Calculated properties

Compound  Method  Work per unit area to separate the interface into two free surfaces [J/m^2]  Shortest interfacial contact distance [Å]  Dipole potential step across the interface [eV]
R-3 ZnSnF6(01-12) on Pm-3m TlBr(110)  r²SCAN+rVV10  0.37  2.43  0.91